r2SCAN meta-GGA gives the (111) surface of Fe2MoAl (space group Fm-3m) an E_surf of 2.6 J m-2. r2SCAN meta-GGA predicts that an orthorhombic Cs2RuO4(1 0 1) slab (space group Pnma, No. 62) has an E_surf of 0.2 J m-2. r2SCAN meta-GGA predicts that a tetragonal PrMnCoSi2(1 0 5) slab (space group I-4m2, No. 119) has an E_surf of 1.6 J m-2. r2SCAN meta-GGA predicts that a tetragonal Sr2BeN2(1 1 0) slab (space group I4/mmm, No. 139) has an E_surf of 0.7 J m-2. r2SCAN meta-GGA gives a trigonal Ca2SF2(0001) slab (space group P-3m1, No. 164) an E_surf of 0.5 J m-2. r2SCAN meta-GGA predicts that the (10-10) surface of Ti2GaN (space group P63/mmc) has an E_surf of 1.8 J m-2. r2SCAN meta-GGA predicts that a monoclinic Ba2Bi2O5(1 0 0) slab (space group P21/c, No. 14) has an E_surf of 0.3 J m-2. r2SCAN meta-GGA gives an orthorhombic SrAg2GeS4(0 0 1) slab (space group Ama2, No. 40) an E_surf of 0.3 J m-2. r2SCAN meta-GGA predicts that the (201) surface of tetragonal PdO (space group P42/mmc) has an E_surf of 1.4 J m-2. r2SCAN meta-GGA predicts that a monoclinic Sn5Se6(1 1 0) slab (space group C2/m, No. 12) has an E_surf of 0.1 J m-2. r2SCAN meta-GGA gives a tetragonal Ag2AlBS4(1 1 0) slab (space group I-4, No. 82) an E_surf of 0.7 J m-2. r2SCAN meta-GGA gives an orthorhombic Mg2MnGa3(1 1 1) slab (space group Cmcm, No. 63) an E_surf of 0.9 J m-2. r2SCAN meta-GGA predicts that a cubic CoSn(1 1 0) slab (space group P213, No. 198) has an E_surf of 0.8 J m-2. r2SCAN meta-GGA gives the (103) surface of ZrTa2C3 (space group Immm) an E_surf of 1.7 J m-2. r2SCAN meta-GGA gives a tetragonal Sr3MnTiO7(1 0 0) slab (space group I4mm, No. 107) an E_surf of 1.2 J m-2. r2SCAN meta-GGA gives a cubic Ba3Ta4O12(4 1 1) slab (space group Im-3m, No. 229) an E_surf of 1.2 J m-2.